{"formula": "gas-phase dissociative ionization e⁻ + SiH(NEt2) → Si(NEt2) + H⁺ + 2 e⁻", "xc": "r2SCAN-D4//ωB97X-D3(BJ)", "remark": "not checked against measurements", "thermochemical reaction threshold ΔE(0 K) [eV]": 16.67}
{"formula": "gas-phase reaction Ta(OH)3 → Ta(OH)2 + OH", "xc": "PBE0-D3(BJ)", "Ta-O internuclear distance to the outgoing ligand in the undissociated reactant [Å]": 1.855, "Wiberg-Mayer bond order to the leaving group (total)": 1.11, "relaxed force constant of the breaking bond [N/m]": 418, "Bader charge of the leaving ligand in the reactant [e]": -0.64, "vertical bond dissociation energy, electronic energy only [kJ mol⁻¹]": 566}
{"formula": "Ni2HfSb", "sg": "P6_3/mmc", "case": "structure optimized with r2SCAN", "xc": "r2SCAN + Boltzmann transport with a constant relaxation time", "remark": "this method missed its lab check on Hall coefficients for a constant mean free path; so anisotropic that a polycrystal's value can lie far from the mean", "ordinary Hall coefficient R0 at 295 K in a weak field parallel to a (negative for electron-like carriers) [×10⁻¹⁰ m³/C]": 3.93, "ordinary weak-field Hall coefficient at 295 K with the field along the c axis (negative for electron-like carriers) [×10⁻¹⁰ m³/C]": 8.42, "direction-averaged initial slope dρ_H/dB of the ordinary Hall resistivity at 295 K (negative if electron-like) [×10⁻¹⁰ m³/C]": 5.43}
{"formula": "clean C54 TiSi2(001) surface", "case": "surface Si atom (bonded to 2 Si and 3 Ti, and to O and C of the adsorbate; level with the adsorbate-free surface's top heavy atom) beside intact adsorbed CoCp(CO)2, at a coverage of 0.64/nm²", "xc": "RPBE ΔSCF on r2SCAN+rVV10 geometries", "remark": "its lab check passed, but had no case like this; the thin slab distorts; the surface is metastable, as it has a lower form; at best metastable, as a reacted form is lower; a bond of the surface opens", "EB(Si 2p3/2) (EF = 0, calibrated to one experimental line) [eV]": 100.15, "Si 2p3/2 BE shift from the substrate signal [eV]": 1.07}
{"formula": "a-InGaZnO (In:Ga:Zn = 1:3:2)", "case": "O atom (bonded to 3 Ga; 2.78 Å from the defect) at an O vacancy holding one H (charge +1; as H on metal; the missing O was bonded to 2 Ga and 1 Zn; nearest metals Ga at 2.0 Å, Ga at 2.0 Å, Zn at 2.9 Å, Ga at 3.2 Å and Ga at 3.3 Å)", "xc": "r2SCAN", "remark": "such values missed their lab check; a learned potential made the glass", "¹⁷O quadrupolar coupling constant C_Q [MHz]": 6.03, "electric field gradient asymmetry parameter": 0.07}
{"formula": "a-InZnO (In:Zn = 1:1)", "case": "O atom (neighbours Zn at 1.93 Å (which has 4 O), Zn at 1.95 Å (4 O), Zn at 1.96 Å (3 O), In at 2.29 Å (6 O); 3.34 Å from the defect) at an O vacancy (charge +1; the missing O was bonded to 1 In and 2 Zn; nearest metals Zn at 1.7 Å, Zn at 1.9 Å, In at 2.4 Å, In at 3.4 Å and Zn at 3.6 Å)", "xc": "HSE06 on r2SCAN geometries", "remark": "not checked against measurements; a learned potential made the glass; it may ionize in a larger cell; this form is never the stable one in HSE06", "¹⁷O isotropic hfcc [MHz]": -36.3, "smallest-magnitude principal value of the ¹⁷O hyperfine tensor [MHz]": -26.9, "intermediate-magnitude principal component of the oxygen-17 hyperfine interaction [MHz]": -27.2, "largest-magnitude principal value of the ¹⁷O hyperfine tensor [MHz]": -54.7}
{"formula": "amorphous HfO2 with 6.7 OH per nm²", "case": "reaction O-H* + HfCp2Cl2 → O-Hf(C5H5)2Cl* + HCl (HfCp2Cl2 = dichlorobis(cyclopentadienyl)hafnium) at a full inhibitor layer of bis(dimethylamino)dimethylsilane (bound by SiMe2(NMe2)2 + H* → SiC4H12N* + C2H7N; 1.7 per nm²), less one molecule per cell,, 1.19 nm² cell, gas at 10 Pa", "xc": "transition-state theory on optB88-vdW//r2SCAN+rVV10", "remark": "not checked against measurements; from a constrained structure, not a true saddle; one patch of a glass that a learned potential made; with estimated vibrations", "log10(r_net / s⁻¹) per site at 150 °C, competing reactions neglected": -3.4, "log10(r_net / s⁻¹) per site at 250 °C, competing reactions neglected": -0.4, "log10(r_net / s⁻¹) per site at 350 °C, competing reactions neglected": 0.0}
{"formula": "SrTiO3", "sg": "Pm-3m", "case": "cubic perovskite structure, in shear on (001) along [100], other stresses relaxed", "xc": "RPBE", "remark": "not checked against measurements; in r2SCAN the structure is unstable, or nearly so, even before it's strained; earlier instabilities weren't tested", "critical engineering shear strain at the stress peak [%]": 29.5}
{"formula": "β-silicon nitride", "sg": "P6_3/m", "case": "point defect Li_i, q = +1, defect density 1×10²⁰ cm⁻³, without phonon-carrier scattering", "xc": "HSE06 (partly with r2SCAN force constants) + T-matrix and Boltzmann transport", "remark": "the same calculation in r2SCAN missed its lab check on dopants that give free carriers; the defect's scattering is probably a little low; this method makes the pure crystal's conductivity far too high; rough, as an atom is too loosely held to be harmonic", "average phonon-defect scattering rate at 2 THz [ns⁻¹]": 0.11, "average phonon-defect scattering rate at 3 THz [ns⁻¹]": 79, "average phonon-defect scattering rate at 4 THz [ns⁻¹]": 2.6, "average phonon-defect scattering rate at 6 THz [ns⁻¹]": 7.7, "average phonon-defect scattering rate at 8 THz [ns⁻¹]": 36, "average phonon-defect scattering rate at 12 THz [ns⁻¹]": 9.2}
{"formula": "amorphous InGaZnO4", "case": "O atom (bonded to 3 In and 1 Ga; 3.35 Å from the defect) at an O vacancy holding two H (charge +2; as one H on metal and a hydroxyl; the missing O was bonded to 3 In and 1 Ga; nearest metals In at 2.1 Å, In at 2.2 Å, Ga at 2.3 Å, In at 2.4 Å and Ga at 3.4 Å)", "xc": "r2SCAN", "remark": "such values missed their lab check; a learned potential made the glass", "¹⁷O quadrupolar coupling constant C_Q [MHz]": -2.12, "electric field gradient asymmetry parameter": 0.32}
{"formula": "α-quartz SiO2(0001) with a geminal silanol density of 9.7 nm⁻²", "case": "etch step (*O)SiF3 + MeOH(g) → *OH + SiF3(OCH3)(g) (MeOH breaking the last Si-O back bond; once the site has reacted with 1 HF), A_cell = 1.44 nm²", "xc": "r2SCAN+rVV10", "remark": "not checked against measurements", "ΔE_ads prior to reaction (< 0 when bound) [eV]": -0.69, "net energy change from isolated reactants to isolated products [eV]": 0.35, "ΔE_rxn (separated reactants → separated products, best site found) [eV]": 0.12, "reaction energy from separated reactants to adsorbed products [eV]": -0.09}
{"formula": "beta-gallium oxide", "sg": "C2/m", "case": "point defect H_i, charge state +1, free-carrier scattering neglected, defect concentration 1 × 10²⁰ cm⁻³, directionally averaged", "xc": "r2SCAN + T-matrix and Boltzmann transport", "remark": "this method missed its lab check on dopants that give free carriers; the defect's scattering is probably a little low; probably a little high, from the phonon mesh", "relative decrease in lattice thermal conductivity κL at 300 K [%]": 6.4, "extra thermal resistivity at T = 300 K [m K/kW]": 3.7}
{"formula": "AuCd-type MoIr", "xc": "RPBE", "remark": "not checked against measurements", "ballistic-limit conductance per cross-sectional area, current crossing the (001) plane [×10¹⁵ S/m²]": 0.878, "ballistic-limit conductance per cross-sectional area, current crossing the (100) plane [×10¹⁵ S/m²]": 1.09, "ballistic-limit conductance per cross-sectional area, current crossing the (010) plane [×10¹⁵ S/m²]": 1.11, "ballistic-limit conductance per cross-sectional area, current crossing the (110) plane [×10¹⁵ S/m²]": 1.15, "ballistic-limit conductance per cross-sectional area, current crossing the (101) plane [×10¹⁵ S/m²]": 1.04, "ballistic-limit conductance per cross-sectional area, current crossing the (011) plane [×10¹⁵ S/m²]": 1.08}
{"formula": "initially bare wurtzite ZnO(10-10) with 4.5 O per 100 Å² each replaced by 2 F", "case": "reaction O(surface) + F2(g) → 2 F(surface) + 1/2 O2(g), 1.34 nm² slab cell", "xc": "r2SCAN+rVV10", "remark": "not checked against measurements", "integral reaction energy at this coverage, averaged from zero coverage [eV]": -4.75}
{"formula": "4H-silicon carbide", "sg": "P6_3mc", "case": "point defect Ni_Si, at a hexagonal (h) Si lattice site, total spin moment 3 μB in the -1 charge state and 2 μB in the -2 charge state", "xc": "DD-r2SCAN", "remark": "such values missed their lab check", "emission linewidth at 0 K for electron capture by the -1 charge state [eV]": 0.37, "emission linewidth at 0 K for hole capture by the -2 charge state [eV]": 0.36}
{"formula": "Ti + Sn system (two neutral atoms in free space)", "case": "energies in the center-of-mass system, collision at zero impact parameter, lowest state found", "xc": "scalar-relativistic ωB97M-V", "remark": "not checked against measurements", "minimum approach distance at an energy of 1 eV [Å]": 2.089, "minimum approach distance at an energy of 3 eV [Å]": 1.936, "minimum approach distance at an energy of 10 eV [Å]": 1.682, "minimum approach distance at an energy of 30 eV [Å]": 1.419, "minimum approach distance at an energy of 100 eV [Å]": 1.119, "minimum approach distance at an energy of 300 eV [Å]": 0.846}
{"formula": "gas-phase reaction GeH3(OEt) → GeH2(OEt) + H", "xc": "r2SCAN-D4//PBE0-D3(BJ)", "reaction enthalpy for bond cleavage at 298 K [kJ mol⁻¹]": 332.9}
{"formula": "In-P bond breaking by HF(aq) in InP modeled as an In(OH)2(H2O)-PH2 cluster", "case": "no further explicit waters, etchant at 1 mol/L, a path on which the metal first binds the new group", "xc": "ωB97M-V/C-PCM//B3LYP-D4", "remark": "this method missed its lab check; the change with temperature is unreliable; the metal has fewer neighbors than in many solids, so may react far more easily than its film; the metal may hold too few waters; ωB97M-V's barriers on metals are below measured ones", "log₁₀(k_TST/s⁻¹) per bond (80 °C, [etchant] = 1 M)": -4.2}
{"formula": "Mo2N(001) slab (β phase, Mo/N termination) with MoCl4 adsorbed", "xc": "optB88-vdW//rev-vdW-DF2", "remark": "the same calculation in rev-vdW-DF2 missed its lab check", "adsorption energy ΔE_ads (exothermic negative) [eV]": -6.00, "ΔEf (vs. Mo(s), HCl(g), H2(g)) [eV]": -6.80}
{"formula": "an extra Ca atom in amorphous SiO2", "case": "charge +2, mean over cells' lowest sites", "xc": "r2SCAN", "remark": "a learned potential made the glass", "q_Bader(Ca) [e]": 1.72, "net magnetic moment (spin) [μ_B]": 0}
{"formula": "amorphous Al2O3 with 7.2 F atoms/nm²", "case": "B atom (bonded to 3 Cl, and to O of the surface) of intact adsorbed BCl3, at a coverage of 0.90/nm²", "xc": "PBEsol ΔSCF on r2SCAN+rVV10 geometries", "remark": "its lab check passed, but had no case like this; one small patch, and a learned potential made the glass; the surface is metastable, as it has a lower form; partly dissociated, with a bond stretched by over 18%; at best metastable, as a reacted form is lower; a bond of the surface opens", "B 1s binding energy (referenced to the vacuum level of the adsorbate-free surface, calibrated to one measured line) [eV]": 199.41}
{"formula": "surface obtained by adsorbing 0.9 HCl per nm² on the bare (101) face of anatase TiO2", "case": "reaction HCl(g) → HCl(surface, split or whole), 1.16 nm² slab cell", "xc": "rev-vdW-DF2//r2SCAN+rVV10", "remark": "not checked against measurements", "integral reaction energy at this coverage, averaged from zero coverage [eV]": -0.90}
{"formula": "gas-phase reaction Fe(dmp)2 → Fe(dmp) + dmp", "case": "dmp: 3-dimethylaminopropyl", "xc": "a collision-limit estimate on ωB97M(2)//PBE0-D3(BJ)", "remark": "not checked against measurements; a ground state's spin is unsure", "common logarithm of an upper bound on the high-pressure-limit rate constant in s⁻¹ at 200 °C": -14.7, "common logarithm of an upper bound on the high-pressure-limit rate constant in s⁻¹ at 300 °C": -8.4, "common logarithm of an upper bound on the high-pressure-limit rate constant in s⁻¹ at 400 °C": -3.9}
{"formula": "ferroelectric t-KNbO3(001) (P4mm) between (001)-oriented silver plates with no voltage across them", "case": "17 cation planes thick, ending in KO, fcc Ag strained to fit the film, abrupt single-domain model", "xc": "LDA on r2SCAN+rVV10 geometries", "remark": "the same calculation in r2SCAN+rVV10 missed its lab check; sensitive to the k-mesh; carriers spilled into the film in r2SCAN+rVV10, so barriers and fields reflect a pinned band edge, not the interface; includes any change in the interface's bonding", "electron barrier with polarization pointing away from the electrode minus that with it pointing toward the electrode [eV]": 0.64}
{"formula": "D019 MoRh3", "sg": "P6_3/mmc", "xc": "TASK", "remark": "not checked against measurements", "ballistic-limit conductance per cross-sectional area, current crossing the (0001) plane [×10¹⁵ S/m²]": 0.873, "ballistic-limit conductance per cross-sectional area, current crossing the (10-10) plane [×10¹⁵ S/m²]": 0.764, "ballistic-limit conductance per cross-sectional area, current crossing the (11-20) plane [×10¹⁵ S/m²]": 0.769, "ballistic-limit conductance per cross-sectional area, current crossing the (10-11) plane [×10¹⁵ S/m²]": 0.896, "average Sharvin conductance per unit area over all plane orientations [×10¹⁵ S/m²]": 0.848}
{"formula": "a-InGaZnO (In:Ga:Zn = 2:1:1)", "case": "Zn atom (bonded to 4 O; 3.83 Å from the defect) at an O vacancy (charge 0; the missing O was bonded to 2 In and 1 Ga; nearest metals Ga at 1.6 Å, In at 1.7 Å, In at 2.2 Å, Zn at 3.8 Å and In at 3.9 Å)", "xc": "r2SCAN", "remark": "not checked against measurements; a learned potential made the glass; with the core hole its sign may differ", "initial-state contribution to the Zn 1s binding energy shift from the average over Zn atoms in the defect-free film [eV]": 0.10, "Zn 1s binding energy shift in the initial-state approximation, relative to the same atom without the defect [eV]": -0.03}
{"formula": "reaction cod* → cyclo[CCH2CH2CHCHCH2CH2CH]* + H* on Ir(211)", "case": "cod: 1,5-cyclooctadiene", "xc": "optB88-vdW//rev-vdW-DF2", "remark": "the same calculation in rev-vdW-DF2 missed its lab check", "activation energy from the adsorbed reactant [eV]": 0.58, "TS energy vs. gas-phase reactant [eV]": -2.58}
{"formula": "solid Cu4(C3H5O2)3(O2CCF3) (C3H5O2 has SMILES CCC(=O)[O-])", "case": "molecular solid with P-1 symmetry, 2-formula-unit primitive cell, idealized ordered version of a disordered crystal", "xc": "rev-vdW-DF2", "average Cu-O bond distance [Å]": 1.879, "mean bridged Cu-Cu distance [Å]": 2.666, "shortest intermolecular d(O···H) [Å]": 2.34, "shortest nonbonded H...H distance between molecules [Å]": 2.07, "shortest intermolecular d(C···H) [Å]": 2.70, "shortest nonbonded Cu...Cu distance between molecules [Å]": 3.32}
{"formula": "a-InGaZnO (In:Ga:Zn = 4:2:3)", "case": "O atom (neighbours Ga at 1.83 Å (which has 4 O), Ga at 1.97 Å (5 O), In at 2.15 Å (6 O)), non-defective cell, melt-quench realization 1, spectrum broadened by 1 eV, photon energies calibrated using the experimental ZnO peak", "xc": "r2SCAN with a full core hole", "remark": "such values missed their lab check; a learned potential made the glass", "E_onset (O K-edge, σ = 0.25 Mb) [eV]": 532.33, "center of mass of the O K-edge XAS spectrum between 528 and 548 eV [eV]": 538.61, "photon energy of the 1st of 2 absorption maxima at the oxygen K edge [eV]": 534.3, "energy of the 2nd of 2 maxima in the oxygen K-edge X-ray absorption spectrum [eV]": 538.4}
{"formula": "dissociative electron capture by gaseous TiCl3(OCH2CF3) to give TiCl2(OCH2CF3) + Cl⁻", "xc": "PBE0-D3(BJ)//ωB97X-D3(BJ)", "remark": "not checked against measurements", "thermochemical reaction threshold ΔE(0 K) [eV]": 0.37}
{"formula": "Si(001) surface with a 2×1 surface unit cell and Cl termination", "case": "reaction SiH4(g) + Cl* → H* + SiH3Cl(g) (exchange with a surface group; the two bonds swap partners) at a surface Ge atom next to Si, in-plane supercell area 2.36 nm²", "xc": "transition-state theory on r2SCAN+rVV10", "remark": "not checked against measurements; other bonds change too", "log rate (base 10, s⁻¹ per free site) with the gas at 1 Torr as the initial state, at 400 °C": -6.8, "log rate (base 10, s⁻¹ per free site) with the gas at 1 Torr as the initial state, at 600 °C": -4.6, "log rate (base 10, s⁻¹ per free site) with the gas at 1 Torr as the initial state, at 800 °C": -3.1, "log rate (base 10, s⁻¹ per free site) with the gas at 1 Torr as the initial state, at 1000 °C": -2.0}
{"formula": "reaction cyclo[C(CH2CH3)(SiI)CHCHCHCH]* → cyclo[C(CH2CH3)(Si)CHCHCHCH]* + I* on Si-terminated NiSi2(111)", "xc": "rev-vdW-DF2", "remark": "not checked against measurements", "energy of reaction with all species adsorbed separately [eV]": 0.01}